DFT results

1. amorphous In-Ga-Zn oxide (In:Ga:Zn = 1:1:2), metal with a share of the trapped electrons at an O vacancy holding one H (charge -1; with two electrons trapped on metals): r2SCAN (remark: such values missed their lab check; a learned potential made the glass; most sites may ionize in a larger cell; some sites include a lasting rearrangement of the glass; most sites are probably less stable than at charge +1) average magnitude of C_Q(⁶⁷Zn) over 14 such Zn sites 22.8 MHz, minimum magnitude of the ⁶⁷Zn quadrupolar coupling constant C_Q over 14 sites where that atom is Zn 11.5 MHz, maximum absolute nuclear quadrupole coupling constant C_Q of zinc-67 among 14 sites where that atom is zinc 42.7 MHz, 1σ dispersion in the magnitude of C_Q (e²qQ/h) for ⁶⁷Zn over 14 zinc sites 9.1 MHz
2. amorphous In-Ga-O with In:Ga = 1:5, Ga atom (bonded to 4 O; 3.71 Å from the defect) at an O vacancy (charge +2; the missing O was bonded to 1 In and 2 Ga; nearest metals Ga at 2.2 Å, Ga at 2.4 Å, Ga at 2.8 Å, Ga at 2.8 Å and In at 2.9 Å): r2SCAN (remark: not checked against measurements; a learned potential made the glass; without the cell's charged background, about 0.2 eV higher per unit of positive charge; with the core hole its sign may differ) Ga 1s binding energy shift without final-state effects, relative to the Ga average in the defect-free film 0.24 eV, initial-state ΔBE(Ga 1s) vs. the same atom without the defect 0.16 eV
3. 2H-tungsten(IV) sulfide [No. 194], V_S–C_S complex, 2H polytype, at the measured lattice, charge -1, Cs but nearly C3v symmetry, local vibrational mode: the highest of 3: PBEsol ω_harm 764 cm^-1
4. CH3OH adsorbed on Rh(111) precovered with 2.5 Me-amd per nm², 1.57 nm² cell, Me-amd: N,N'-dimethylacetamidinate: RPBE//rev-vdW-DF2 (remark: the same calculation in rev-vdW-DF2 missed its lab check on clean surfaces; the clean surface's cell may differ in width; it binds differently on the clean surface) change in adsorbate binding energy from the clean surface (positive = weakened, negative = strengthened) -0.01 eV
5. HMe-amd adsorbed on Al-terminated Ni2Al3(10-11), HMe-amd: N,N'-dimethylacetamidine: rev-vdW-DF2 change in zero-point energy upon adsorption 0.06 eV, net adsorbate charge (Bader partitioning of the electron density) -1.67 e, work function shift on adsorption at 1 adsorbate per 1.21 nm² -0.70 eV, largest harmonic frequency of the adsorbed species 3276 cm^-1
6. SiH3SiH2SiH2 adsorbed on the Si-terminated NbSi2(10-12) surface precovered with 13.7 Si atoms/nm², in-plane cell area 1.53 nm²: optB88-vdW//rev-vdW-DF2 (remark: the same calculation in rev-vdW-DF2 missed its lab check on clean surfaces; the layer has a lower arrangement that the search missed) E_form using SiH4 gas and H2 gas as references -0.99 eV
7. single Co adatom on monolayer MoTe2, unreacted on the surface: rev-vdW-DF2 (remark: the same calculation in r2SCAN+rVV10 missed its lab check; an atom lies within the surface) Eb = E_slab + E_atom − E_slab+atom 3.88 eV
8. gallium monophosphide (GaP), V_P–Cd_Ga complex, charge +2, atom: P with 3 Ga at 2.32 to 2.36 Å and 1 Cd at 2.45 Å, 2.4 Å from the defect: HSE06 ΔSCF on r²SCAN geometries (remark: such values missed their lab check, which had only other elements; one k-point can split like atoms by about 0.3 eV) P 2p XPS chemical shift relative to the defect-free host 0.16 eV
9. HfO2 (amorphous) on WSe2 (monolayer), W atom (bonded to 5 Se at 2.49 to 2.54 Å and 1 W at 3.09 Å; 2.5 Å from the defect's centre; 3.1 Å into the monolayer WSe2 from the other interface) at a Se vacancy (charge -1; spin moment 1 μB; 1.6 Å into the monolayer WSe2 from the interface) in a stack: r²SCAN ΔSCF on HSE06+D3(BJ) geometries (remark: atoms' shifts narrowly missed their lab check; one small model of the interface; the mean of any spin-split line) chemical shift of the W 4f line relative to its mean in defect-free monolayer WSe2 -0.62 eV
10. Ru(0001)-(1×1)-H with H in all fcc hollows, Si atom (in a molecule with no bond to the surface; bonded to N and 3 C) of intact adsorbed SiMe3(NEt2), adsorbed at an areal density of 0.99/nm²: r²SCAN ΔSCF on r²SCAN+rVV10 geometries (remark: not checked against measurements; at best metastable, as a reacted form is lower) initial-state part of the Si 2p3/2 shift (relative to Si bonded to N and 3 C in gaseous SiMe3(NEt2), after adding the adsorbate-free surface's work function) 0.55 eV
11. interstitial B at the coincidence interface of Al-terminated θ-CuAl2(001) with Ti(0001), one impurity atom per 1.08 nm², near-coincidence match of 3:15 surface cells, in-plane rotation 15°, misfit accommodated by straining the titanium 0.1% and -3.6%: r2SCAN (remark: not checked against measurements; an idealized interface, with no sites tried inside the Ti; the partner has distorted; may depend strongly on the coverage; the host has moments that may be an artifact; the interface was relaxed in a higher electronic state) segregation energy for the energetically preferred site, interstitial solute in bulk CuAl2 as reference (negative = stable segregation) -2.21 eV
12. (001)-oriented monoclinic HfO2 after surface hydroxylation (7.6 × 10¹⁴ OH/cm² in bridging sites), Hf atom (in C3H8HfN; bonded to N, and to 4 O of the surface) of the adsorbed product of the step O-H* + (O)2Hf(NEtMe)2* → (O)3Hf(NEtMe)* + HNEtMe (earlier: Hf(NEtMe)4 binds at O-H and loses NEtMe as HNEtMe, then the grafted group loses NEtMe as HNEtMe to another O-H), adsorbed at an areal density of 0.95/nm²: PBEsol ΔSCF on r²SCAN+rVV10 geometries (remark: its lab check passed, but had no case like this; its calibration, in a metal, may not carry over; the product may have lower forms; less sure for a transition metal in a compound) Hf 4f7/2 BE (vs. E_vac of the adsorbate-free surface, one-point calibration to experiment) 20.63 eV
13. amorphous Ga-Zn-O with Ga:Zn = 2:1, O atom (bonded to 3 Ga at 1.84 to 1.90 Å), defect-free, melt-quenched sample 7: LAK on r²SCAN geometries (remark: such values missed their lab check; a learned potential made the glass) NQCC C_Q for ¹⁷O 4.67 MHz
14. [Ti(C6H4O2)2(H2O)2] = [Ti(C6H4O2)2(OH)(H2O)]⁻ + H⁺ in aqueous solution, ligand, in any protonation state: catecholate: ωB97M-V/SMD//B3LYP-D4 with 12 explicit outer waters (remark: this method missed its lab check; the method's mean absolute error on like measurements is 1.6 log units) pKa (25 °C) 1.8, standard free energy of reaction (ΔG°_r, 25 °C) 10.1 kJ/mol
15. α-In2Se3-type monolayer of AlGaSeTe2 with Te-Al-Se-Ga-Te stacking from the bottom, polar form: fourfold metal down, structure: reversed, fourfold metal up, lattice of the polar form: HSE06 on r²SCAN+rVV10 geometries (remark: not checked against measurements; the polar form is unstable) calculated bandgap 1.4 eV
16. Hf segregant at the Ti-terminated Mo(110)/TiN(111) coincidence interface, A = 0.98 nm² per solute, coincidence lattice of 14:13 surface meshes, azimuthal rotation 0.8°, TiN strained by 0.2% and -2.7%: r2SCAN (remark: this method missed its lab check; an idealized interface, with no sites tried inside the TiN) change in Griffith work of interfacial separation per solute atom (Rice-Wang, negative if embrittling), solute on the molybdenum fracture surface -0.88 eV, ΔW_sep per unit area, solute staying with the Mo slab on separation -0.14 J/m²
17. amorphous In-Ga-O with In:Ga = 2:1, O atom (bonded to 2 In and 1 Ga; 3.29 Å from the defect) at an O vacancy holding one H (charge -1; as H on metal; the missing O was bonded to 2 In and 1 Ga; nearest metals In at 1.6 Å, Ga at 1.8 Å, In at 2.2 Å, In at 3.5 Å and In at 3.5 Å): LAK on r²SCAN geometries (remark: such values missed their lab check; a learned potential made the glass; it may ionize in a larger cell; metals trap two of the electrons, and in HSE06 such forms are almost never as stable as charge +1) NQCC C_Q for ¹⁷O 5.09 MHz
18. clean RuO2(110), ordered monolayer of the sulfonic acid C12H26O3S (R-SO3H → RSO3* + H*, R = dodecyl, H* on a surface anion), areal density 3.4 nm⁻², 2-molecule supercell: rev-vdW-DF2 (remark: this kind of calculation missed its lab check; r2SCAN+rVV10's magnetism here may be an artefact; such tilts were far too large; without spin, though the layer may be magnetic) mean θ_tilt (tail axis to surface normal) 54 degrees
19. amorphous In-Ga-Zn oxide (In:Ga:Zn = 1:4:1), O atom (bonded to 2 Ga and 1 Zn at 1.83 to 1.99 Å), defect-free, quenched sample 6: r²SCAN with semicore states (remark: such values missed their lab check; a learned potential made the glass) NQCC C_Q for ¹⁷O 5.70 MHz
20. solid Cr(C8H10O2)(CO)3 (C8H10O2 has SMILES COc1cccc(OC)c1), molecular solid, orthorhombic Pnma, 8 formula units per unit cell: rev-vdW-DF2 (remark: this method missed its lab check on differences between like compounds; melting and decomposition are ignored; this method overstates metal-organics' vapor pressures, on average over tenfold; the volume may be wrong, to judge by measurements; this functional's sublimation energies depend on the pseudopotentials) log10 of the vapor pressure in Pa at 25 °C -3.8, log10 of the vapor pressure in Pa at 100 °C 0.3, log10 of the vapor pressure in Pa at 150 °C 2.2, log10 of the vapor pressure in Pa at 200 °C 3.8, equilibrium sublimation temperature at p = 1 Torr 420 K
21. orthorhombic diantimony triselenide, Ir_Sb center, 4c site, 6-fold coordinated by selenium, average site–Se distance 2.95 Å: r²SCAN+rVV10 (remark: this charge state isn't settled) nearest-neighbour Ir–Se distance, charge state +3 2.43 Å, Ir off-site displacement, q = +3 1.07 Å, nearest-neighbour Ir–Se distance, charge state 0 2.46 Å, Ir off-site displacement, q = 0 0.19 Å, nearest-neighbour Ir–Se distance, charge state -2 2.45 Å, Ir off-site displacement, q = -2 1.52 Å
22. MgCp2 adsorbed on hydroxylated β-Ga2O3(010), with 5.8 terminal OH and 5.8 bridging OH per nm², coverage 0.73 per nm², intact: RPBE-D3//r²SCAN+rVV10 (remark: not checked against measurements; partly dissociated, with a bond stretched by over 18%) E_slab+ads − E_slab − E_ads,free -1.76 eV
23. amorphous In-Ga-Zn oxide (In:Ga:Zn = 1:3:2), O atom (neighbours Ga at 1.83 Å (which has 4 O), Ga at 1.88 Å (4 O), Zn at 2.03 Å (4 O)), defect-free, quenched sample 6, 1 eV broadening, energy scale calibrated to ZnO's measured peak: LAK with a full core hole on r²SCAN geometries (remark: not checked against measurements; a learned potential made the glass) O K-edge XANES peak height (absolute cross section, peak 1 of 3) 1.24 Mb, O K-edge XAS peak cross-section (peak 2 of 3) 1.21 Mb, O K-edge XANES intensity at the top of peak 3 of 3 (as a cross section) 0.53 Mb
24. an α-In2Se3-type monolayer of Al2Se2Te (Se-Al-Te-Al-Se from the bottom), in a form that is polar, but stacked as AbBaC, on the polar form's lattice: LDA (remark: not checked against measurements; the gap closes away from the polar form, so it's sensitive to the k-mesh) total-energy difference E − E(polar) -11.60 meV per 5-atom cell